DFT results

beta-gallium oxide [C2/m, no. 12], zinc–zinc complex (ZnGa–ZnGa), charge -1, spin 1/2, on the Ga site with 4 O at a mean 1.84 Å and the Ga site with 4 O at a mean 1.84 Å, about Cs symmetry, nucleus: Ga with 6 O at 1.89 to 2.11 Å, 3.54 Å from the atom with the most spin
functional: HSE
remark: the isotropic part lacks core polarization
isotropic hyperfine parameter a(⁶⁹Ga): -4.01 MHz
axial hyperfine coupling constant b of ⁶⁹Ga (with A∥ = a + 2b): 0.42 MHz

wurtzite GaN [P63mc], B on Ga's site next to Mn on Ga's site, charge +2, spin 1, about Cs symmetry, nucleus: Ga with 4 N at 1.92 to 2.00 Å, 3.16 Å from the atom with the most spin, mean of 2 alike
functional: PBEsol on HSE06 geometries
remark: the isotropic part lacks core polarization
isotropic hyperfine parameter a(⁶⁹Ga): 30.4 MHz
axial hyperfine coupling constant b of ⁶⁹Ga (with A∥ = a + 2b): 2.91 MHz

zinc-blende gallium arsenide [F4̄3m, no. 216], gallium-site iridium (IrGa), charge 0, spin 1, about Cs symmetry, nucleus: Ga with 4 As at 2.45 to 2.46 Å, 4.01 Å from the atom with the most spin, mean of 2 alike
functional: DD-PBE0 on HSE06 geometries
remark: the ground state is unsure; the isotropic part lacks core polarization
isotropic hyperfine parameter a(⁶⁹Ga): 53.0 MHz
axial hyperfine coupling constant b of ⁶⁹Ga (with A∥ = a + 2b): 2.88 MHz

zinc-blende gallium phosphide, cadmium–vacancy complex (CdGa–VP), charge +1, spin 1/2, about Cs symmetry, nucleus: Ga with 4 P at 2.36 to 2.39 Å, 3.68 Å from the atom with the most spin, mean of 2 alike, the lower in isotropic coupling's size of 2 such
functional: HSE
remark: this charge is never the stable one; the isotropic part lacks core polarization
isotropic hyperfine parameter a(⁶⁹Ga): 16.5 MHz
axial hyperfine coupling constant b of ⁶⁹Ga (with A∥ = a + 2b): 1.92 MHz